## interstitial H in amorphous In-Ga-Zn oxide (In:Ga:Zn = 2:1:1), mean over 4 sites with 1 In around the site
DFT-HSE06 results
remark: a learned potential made the glass; probably too shallow; leaves out levels buried in the valence band
filled Kohn-Sham defect level of H relative to the conduction band minimum (CBM) in the -1 charge state: -1.97 eV

## amorphous indium gallium zinc oxide (In:Ga:Zn = 1:3:2 in atomic ratio) with interstitial hydrogen, site average
DD-PBE0 results
remark: a learned potential made the glass; leaves out levels buried in the valence band, so may be too shallow
filled Kohn-Sham defect level of H relative to the conduction band minimum (CBM) in the -1 charge state: -3.37 eV

## amorphous indium gallium zinc oxide (In:Ga:Zn = 1:1:2 in atomic ratio) with interstitial hydrogen, site average
HSE06 (relaxed in HSE06) results
remark: a learned potential made the glass; probably too shallow; leaves out levels buried in the valence band, so may be too shallow
filled Kohn-Sham defect level of H relative to the conduction band minimum (CBM) in the -1 charge state: -2.03 eV

## amorphous indium gallium zinc oxide (In:Ga:Zn = 2:3:1 in atomic ratio) with interstitial hydrogen, mean of 4 sites, each with 2 In nearest neighbours
DFT-HSE06 results
remark: a learned potential made the glass; probably too shallow; leaves out levels buried in the valence band
filled Kohn-Sham defect level of H relative to the conduction band minimum (CBM) in the -1 charge state: -2.28 eV

## interstitial H in amorphous In-Ga oxide (In:Ga = 1:1), mean over 12 sites with 1 In + 1 Ga around the site
DFT-HSE06 results
remark: a learned potential made the glass; probably too shallow; leaves out levels buried in the valence band
filled Kohn-Sham defect level of H relative to the conduction band minimum (CBM) in the -1 charge state: -2.15 eV

## interstitial H in amorphous InGaZnO4 of low density (4.75 g/cm³), mean over sites
DFT-HSE06 results
remark: a learned potential made the glass; probably too shallow; only 16 of 32 sites gave a value; leaves out levels buried in the valence band, so may be too shallow
filled Kohn-Sham defect level of H relative to the conduction band minimum (CBM) in the -1 charge state: -2.14 eV

## H_i in a-Ga-Zn-O (Ga:Zn = 1:2), site-averaged (5 sites) with 1 Ga + 1 Zn in the surrounding shell
DFT-HSE06 results
remark: a learned potential made the glass; probably too shallow; leaves out levels buried in the valence band
filled Kohn-Sham defect level of H relative to the conduction band minimum (CBM) in the -1 charge state: -2.43 eV

## H_i in a-In-Ga-O (In:Ga = 2:1), site-averaged (3 sites) with 1 In + 1 Ga in the surrounding shell
DFT-HSE06 results
remark: a learned potential made the glass; probably too shallow; leaves out levels buried in the valence band
filled Kohn-Sham defect level of H relative to the conduction band minimum (CBM) in the -1 charge state: -1.79 eV